Simulation summary

| Formula | Symmetry | Theory | E_form [eV atom⁻¹] |
|---|---|---|---|
| Ca2P2Se6 | No. 14 | HSE06 | -1.01 |
| Ni2Pt3 | No. 139 | r2SCAN | -0.12 |